Calculated properties

Task: estimate the HISS result for mercury substituting for germanium (HgGe) in rutile GeO₂ (overall spin moment 0 μB when the defect charge is +2, 1 μB when it is +1) (remark: such barriers missed their lab check, and real ones can be far lower).
Answer: classical activation energy for hole capture at charge +1, from the CC diagram 0.08 eV and Marcus barrier height for hole trapping at the defect with charge +1 0.08 eV

Task: estimate the HISS result for a complex of sulfur substituting for carbon and germanium substituting for silicon (SC–GeSi) in 4H-SiC (hh configuration (C at an h site, Si at an h site), magnetic moment 1 μB in charge state +1 and 0 μB in charge state 0) (remark: the pair isn't bound at some charges; from an extrapolated curve; such barriers missed their lab check, and real ones can be far lower).
Answer: E_b,n (classical, CC diagram, q = +1 before capture) 0.00 eV

Q: What does DFT (r2SCAN) give for nitrogen substituting for oxygen (NO) in anatase (TiO₂) (overall spin moment 0 μB when the defect charge is +5, 1 μB when it is +4) (remark: it has rearranged away from the named sites; one charge is never the lowest (negative U); the host also self-traps holes; such barriers missed their lab check, and real ones can be far lower)?
A: The classical activation energy for hole capture at charge +4, from the CC diagram is 0.00 eV.

Q: What does DFT (r2SCAN) give for chromium substituting for lanthanum (CrLa) in A-La₂O₃ (overall spin moment 1 μB when the defect charge is +2, 2 μB when it is +1) (remark: the host also self-traps holes; such barriers missed their lab check, and real ones can be far lower)?
A: The classical activation energy for hole capture at charge +1, from the CC diagram is 0.00 eV and the Marcus barrier height for hole trapping at the defect with charge +1 is 0.00 eV.